Calculated properties

Within LDA, HfZrGe2O8 (Cmmm) is found to have a harmonic mean of the directional hole effective masses of 1.674 m₀.